Crystal, Symmetry, Functional, Result
AlHfY₂N, P4/mmm, r2SCAN, width of hyperbolic range 0.00 eV; mean interband ε2 from 800 to 2500 nm 7.6
PdCu6Ge2, Immm, r2SCAN, formation energy 0.0 eV/atom